Calculated properties

hexagonal SrCuSn (space group P6₃/mmc) by PBEsol → density 5.681 g/cm³, mean distance to the nearest neighbour 2.851 Å, lattice constant a 4.411 Å, lattice constant c 9.361 Å, mean distance from the Sn site to its 3 nearest neighbours 2.547 Å
TaSiGe (space group P3112), -2.4% uniaxial strain along [0001], other dimensions held by HSE06 → density of states within about 0.2 eV of the Fermi level 0.271 states/eV per atom, energy relative to the unstrained cell 14.08 meV/atom, uniaxial stress, positive in tension -12.87 GPa
La3Ni2S6 (space group I4/mmm), +2.4% biaxial strain in the (001) plane by r2SCAN → lattice constant a 4.750 Å, lattice constant c 22.14 Å, density 4.830 g/cm³, mean distance to the nearest neighbour 2.607 Å, shortest distance from Ni to its first shell of neighbours 2.402 Å, longest distance from Ni to its first shell of neighbours 2.402 Å
trigonal SrInVF₆ (space group P312) by r2SCAN → volume 18 Å³/atom